Calculated properties

| Compound | Space group | Theory | Remark | Highest optical phonon frequency at Γ [cm-1] |
|---|---|---|---|---|
| BaSrZnMoO₆ | F-43m | HSE06 | without LO-TO splitting | 836 |
| BaSrSi | Pnma | r2SCAN | without LO-TO splitting | 223 |